First-principles data

crystal, symmetry, theory, result
HfMgSc₃, "P2₁/m, No. 11", r²SCAN, calculated band gap 0.00 eV
As₂NiZr, "P4/nmm, No. 129", r²SCAN, nearest-neighbour bond length d(Ni–As) 2.37 Å; As–As nearest-neighbor distance 2.69 Å; nearest-neighbour bond length d(Zr–As) 2.85 Å
Co₃Mn₄Rh, "I4/mmm, No. 139", r²SCAN, imaginary part of the interband dielectric function at 3 eV 23; imaginary part of the interband dielectric function at 5 eV 7.1
PuH2I3, P-1, r2SCAN+rVV10, "density-of-states mass of conduction electrons 8.9 m0; effective conduction band density of states (300 K) 6.7e+20 cm⁻³; gap to the next-higher conduction band in the same spin channel 0.01 eV; E_CBM(opposite spin) − E_CBM 1.63 eV; effective hole mass 22 m0; m*_DOS,h 6.4 m0"